Simulation summary

Within DFT-LDA, CdScHf2N2 (P6_3/mmc) is found to have a formation energy of -1.53 eV/atom.